Simulation summary

At the PBE+D3(BJ) level, a sheet of Ti2Sn2S7Se (space group Cm) (1 layer) shows a mean distance to the nearest neighbour of 2.471 Å, a height between the outermost atoms of 3.051 Å, a lattice constant a of 6.278 Å and a lattice constant b of 7.028 Å.

According to PBE, a (1 0 0) slab of ordered Sr$_{0.5}$Ca$_{0.5}$TiO$_3$ (space group I$\bar{4}$2m, tetragonal) (8.2 Å film) has a mean distance to the nearest neighbour of 1.997 Å, a distance between the film's outermost nuclei of 7.410 Å and a shortest distance between two atoms of 1.766 Å.